First-principles data

Within DFT (PBEsol), Y3Al2InN6 (space group #157) is found to have a directionally averaged hole effective mass (harmonic mean) of 2.114 m0, a Hill-averaged shear modulus GH of 43.85 GPa, a Hill Young's modulus EH of 118.6 GPa, a C11 of 200.8 GPa and a C12 of 98.59 GPa. MgCdSSe (space group R3m) was studied in DFT-LDA, where its directionally averaged hole effective mass (harmonic mean) equals 0.377 m0. Within r2SCAN meta-GGA, GeBiSb3Se7 (space group #156) is found to have a directionally averaged hole effective mass (harmonic mean) of 0.223 m0. KLaTi2O6 (space group Amm2) (+3% uniaxial strain along [100]) was studied in DFT (PBEsol) (remark: doubtful), where its directionally averaged hole effective mass (harmonic mean) equals 1.143 m0. Within PBE+rVV10L, ordered MoSSe0.5Te0.5 (space group #156) (ε_biax = +1% in the (0001) plane, all other strains zero) is found to have a directionally averaged hole effective mass (harmonic mean) of 1.016 m0, a ΔE vs. the undeformed cell of 2.656 meV/atom and an avg. in-plane stress (+ = tension) of 2.116 GPa. Within DFT (PBEsol), LiGeTaO5 (space group #15) ([010] axis strained uniaxially by -1.2%) (remark: doubtful) is found to have a directionally averaged hole effective mass (harmonic mean) of 3.759 m0. A nanosheet of InSbSeTe2 (in-plane strain: +6%, biaxial) was studied in revPBE, where its directionally averaged hole effective mass (harmonic mean) equals 0.794 m0, its ΔE vs. the undeformed cell equals 49.61 meV/atom and its mean normal membrane stress (tension positive) equals 3.565 N/m. PbSi4C5 (space group #82) was studied in DFT-LDA, where its directionally averaged hole effective mass (harmonic mean) equals 0.511 m0. CsAgCl2 (space group #164) was studied in DFT (PBEsol) (remark: doubtful), where its directionally averaged hole effective mass (harmonic mean) equals 1.451 m0. Within r2SCAN meta-GGA, MgLa2O4 (space group #139) (+1.6% (001) biaxial strain) (remark: doubtful) is found to have a directionally averaged hole effective mass (harmonic mean) of 1.875 m0. Within optB88-vdW, ordered Ga0.5Al0.5P0.25As0.75 (space group #115) (+1% (001) biaxial strain) is found to have a directionally averaged hole effective mass (harmonic mean) of 0.220 m0. GeSiN2O (space group #4) (+1.5% (100) biaxial strain) was studied in revPBE+D3(BJ)-ATM, where its directionally averaged hole effective mass (harmonic mean) equals 2.014 m0, its ΔE vs. the undeformed cell equals 3.706 meV/atom and its avg. in-plane stress (+ = tension) equals 3.106 GPa. Within DFT (PBEsol), TiSi2O6 (space group C222) is found to have a directionally averaged hole effective mass (harmonic mean) of 2.117 m0. LiBiZr2Se6 (space group #25) (at a pressure of 0.5 GPa) was studied in DFT (PBEsol), where its directionally averaged hole effective mass (harmonic mean) equals 0.642 m0. Li2SbNbO6 (space group #148) was studied in DFT (PBE), where its directionally averaged hole effective mass (harmonic mean) equals 2.314 m0. Mn2PI (space group #8) ([100] axis strained uniaxially by -3%) was studied in r2SCAN meta-GGA (remark: doubtful), where its directionally averaged hole effective mass (harmonic mean) equals 0.488 m0. La2Y2Lu2O9 (space group #156) ([0001] axis strained uniaxially by +1.2%) was studied in DFT (PBE) (remark: doubtful), where its directionally averaged hole effective mass (harmonic mean) equals 6.904 m0. Within r2SCAN+D3(BJ), ordered WS0.75Se1.25 (space group #156) ([0001] axis strained uniaxially by +2.25%) is found to have a directionally averaged hole effective mass (harmonic mean) of 0.899 m0, a ΔE vs. the undeformed cell of 1.304 meV/atom and a uniaxial stress (tension positive) of 0.987 GPa. Within DFT-LDA, ordered Ge0.5Sn0.5O (space group #36) is found to have a directionally averaged hole effective mass (harmonic mean) of 1.113 m0. LaZrTaO6 (space group P312) was studied in DFT (PBEsol) (remark: doubtful), where its directionally averaged hole effective mass (harmonic mean) equals 2.007 m0. In2GeSiO7 (space group #8) (+1.5% (001) biaxial strain) was studied in r2SCAN meta-GGA (remark: doubtful), where its directionally averaged hole effective mass (harmonic mean) equals 1.755 m0. zinc-blende InP (space group F-43m) (-1% biaxial strain in the (001) plane) was studied in WC, where its directionally averaged hole effective mass (harmonic mean) equals 0.071 m0. In experiments on unstrained InP (F-43m), the hole mass is 0.64 m_e (weighted average). Within DFT (PBEsol), LuZrNO2 (space group #51) is found to have a directionally averaged hole effective mass (harmonic mean) of 0.508 m0. ordered K1.5Na0.5TeO3 (space group #147) (-1.2% (0001) biaxial strain) was studied in optB86b-vdW, where its directionally averaged hole effective mass (harmonic mean) equals 2.005 m0. HfZrTiSiO8 (space group #3) was studied in DFT (PBE) (remark: doubtful), where its directionally averaged hole effective mass (harmonic mean) equals 2.852 m0. ordered Sn0.5Ge0.5N (space group #46) (-1.5% (001) biaxial strain) was studied in vdW-DF-C09, where its directionally averaged hole effective mass (harmonic mean) equals 0.541 m0, its ΔE vs. the undeformed cell equals 4.708 meV/atom and its avg. in-plane stress (+ = tension) equals -3.627 GPa. Within DFT (PBEsol), HfNF (space group #216) (remark: doubtful) is found to have a directionally averaged hole effective mass (harmonic mean) of 1.311 m0. ordered LiTa0.5Nb0.5O3 (space group #148) was studied in DFT (PBE), where its directionally averaged hole effective mass (harmonic mean) equals 1.850 m0. GaPO4 (space group I-4) was studied in DFT (PBEsol) (remark: doubtful), where its directionally averaged hole effective mass (harmonic mean) equals 4.529 m0. CdCl2 (space group #166) (+1% (0001) biaxial strain) was studied in PBE+D3 (remark: doubtful), where its directionally averaged hole effective mass (harmonic mean) equals 1.387 m0. Within DFT-LDA, HfSiO4 (space group P-421m) (at 2.5 GPa) is found to have a directionally averaged hole effective mass (harmonic mean) of 2.112 m0. cubic Li2S was studied in DFT (PBEsol), where its directionally averaged hole effective mass (harmonic mean) equals 0.708 m0.